DFT results

| Compound | Space group | Case | Method | Remark | Result |
|---|---|---|---|---|---|
| TiMo | Pmm2 | - | revPBE | - | density of states within about 0.2 eV of the Fermi energy 1.107 states/eV per atom |
| ordered Hg0.5Cd0.5Te | #166 | - | PBE | - | density of states within about 0.2 eV of the Fermi energy 0.518 states/eV per atom; ⟨v_F⟩ 6.480 10⁵ m/s |
| NbZrN2 | #123 | at the lattice parameters of HfZrN2 | r²SCAN | doubtful: the k-mesh, or the interpolation on it, may be too coarse | density of states within about 0.2 eV of the Fermi energy 0.472 states/eV per atom; ⟨v_F⟩ 7.812 10⁵ m/s |
| Co2NiSi6 | #139 | - | BLYP | - | density of states within about 0.2 eV of the Fermi energy 0.263 states/eV per atom |